BaAgF₆ (space group R3̄m); SevenNet-0 (machine-learned potential); atomic volume 15.7 A^3/atom
TiBi₄ (space group P4/mcc); vdW-DF (remark: doubtful); electronic density of states near the Fermi level (within about 0.2 eV) 0.699 states/eV per atom
Ga₅AlN₄P₂ (space group R3), substitutional B on the Ga site (BGa) (next to 4 N), sublattice concentration 1/10; HSE; substitution energy E_sub 3.08 eV
GaB₇In₄P₈As₄ (space group Fmm2); GGA-PBEsol; atomic volume 16.8 A^3/atom
ZrRhAl₅ (space group P4/mmm), neutral vacant Rh site (VRh), 28-atom host supercell, chemical potentials taken from the elemental phases; OFR2 (remark: doubtful: it includes the strain energy of another functional's geometry); formation energy E_f 3.43 eV
Mg₂VO₄ (space group Fd3̄m); MACE-MPA-0 (machine-learned potential); Hill shear modulus 74.23 GPa; E_Hill 192.1 GPa; single-crystal elastic constant C11 232.7 GPa; single-crystal elastic constant C12 117.0 GPa; single-crystal elastic constant C44 87.71 GPa; Voigt-Reuss-Hill Poisson ratio ν_VRH 0.294
CaPd₂Zn₂ (space group P4/mbm), substitutional Pt on the Pd site (PtPd), sublattice concentration 1/12; GGA-PBEsol; electronic density of states near the Fermi level (within about 0.4 eV) 0.332 states/eV per atom
AgMnO₂ (space group C2/m), (100) surface, 10.7 Å thick film; PBEsol+SOC (remark: not the ground state); total magnetic moment per atom 1.00 Bohr magnetons per atom
ZrMnGe, film with its surfaces parallel to the (001) planes, film thickness ~14 Å, plane indexed on the ordered lattice; DFT-LDA; total magnetic moment per atom 0.29 Bohr magnetons per atom
AgBSe₂, substitutional Al on the B site (AlB) in a sheet, sublattice concentration 1/8; r2SCAN+D3(BJ) (remark: doubtful); electron affinity (EA) 3.84 eV
Fe2PdNi6 (space group C2/m), (001) surface, 21.4 Å film; HSE; electronic density of states near the Fermi level (within about 0.2 eV) 0.341 states/eV per atom; spin polarization around the Fermi energy -36.93 %; largest local magnetic moment (spin contribution) 3.459 Bohr magnetons
CuPdAu7 (space group P312); DFT-LDA (remark: doubtful: it includes the strain energy of another functional's geometry); enthalpy of formation 0.00 eV/atom